Computed values

ordered BaScCuTe1.5Se1.5 (space group Cm, #8) by DFT (PBEsol) → ΔE_mix vs. Cmcm BaScCuTe3 and Cmcm BaScCuSe3 23.79 meV/atom
BaScCuTe2Se (space group Cmc21, #36) by DFT (PBEsol) → ΔE_mix vs. Cmcm BaScCuTe3 and Cmcm BaScCuSe3 17.79 meV/atom